* HfC [Fm-3m, cubic], Os diffusing by the vacancy mechanism, substituting for Hf, as a complex with a vacant Hf site: PBEsol on r²SCAN geometries (remark: not checked against measurements; a lower path may be missing; activation energies built on it missed their lab check) activation energy for migration in three dimensions 6.07 eV, highest saddle-point energy for solute jumps, relative to the most stable solute–vacancy pair 6.07 eV
* TiSi [Pnma, orthorhombic], Pd<sub>i</sub> diffusion, b < c < a: r2SCAN (remark: not checked against measurements) activation energy for migration in the [010] direction 1.58 eV, activation energy for migration in three dimensions 1.86 eV, solution energy at the highest saddle point, relative to bulk Pd 4.72 eV
* NbSi2 [P6222], Os migration by the interstitial mechanism: optB86b-vdW on r²SCAN geometries (remark: not checked against measurements) activation energy for migration in the [001] direction 1.78 eV, activation energy for migration in three dimensions 1.89 eV, solution energy at the highest saddle point, relative to bulk Os 4.82 eV
* diffusion of the pair of substitutional Co and a vacancy on Ni sites along the Σ5 (310)[001] symmetric tilt grain boundary in CsCl-type NiAl: r2SCAN (remark: not checked against measurements; a lower path may exist) migration barrier E<sub>m</sub>, [001] direction 1.46 eV, migration barrier E<sub>m</sub>, [1-30] direction 3.24 eV, excess migration barrier over bulk for the easiest direction -1.74 eV, migration barrier in the easiest direction minus the bulk's, plus the segregation energy -1.78 eV
* TaB2 [P6/mmm], Ag migration by the interstitial mechanism: RPBE on r²SCAN geometries (remark: not checked against measurements) migration energy in the (001) plane 3.32 eV, E<sub>m</sub> (3D), upper bound 4.39 eV, solution energy at the highest saddle point, relative to bulk Ag 12.50 eV, ΔE (true interstitial − most stable form, on a host atom's site) 4.24 eV, E<sub>m</sub> for the direct interstitial mechanism, solute never residing on a host site 0.14 eV
* Ta<sub>4</sub>N<sub>5</sub> [I4/m, tetragonal], Cd<sub>i</sub> diffusion: optB86b-vdW on r²SCAN geometries (remark: not checked against measurements; a lower path may be missing) activation energy for migration in the [001] direction 4.10 eV, E<sub>m</sub> (3D), upper bound 5.17 eV, solution energy at the highest saddle point, relative to bulk Cd 8.41 eV
* HfB<sub>2</sub> [P6/mmm, hexagonal], Be diffusing by the vacancy mechanism, substituting for Hf, as a complex with a vacant Hf site: RPBE on r²SCAN geometries (remark: not checked against measurements; activation energies built on it missed their lab check) migration energy in the (001) plane 4.66 eV, highest saddle-point energy for solute jumps, relative to the most stable solute–vacancy pair 4.66 eV
* hafnon (HfSiO<sub>4</sub>), Zr<sub>i</sub> diffusion, path: the lowest for long-range travel along one line, charge +2: PBEsol (remark: not checked against measurements) activation barrier for hopping 0.30 eV, ΔV<sub>m</sub> (> 0 if the migration barrier rises under compression) 0.8 Å³, dE_m/dε for in-plane biaxial strain, (001) plane (ε > 0 in tension) 21 meV/%, (∂E<sub>m</sub>/∂ε)_min over orientations, uniaxial stress along [100], tension positive -63 meV/%, maximum strain derivative of the migration barrier over orientations, uniaxial stress along [100] (tensile strain positive) 82 meV/%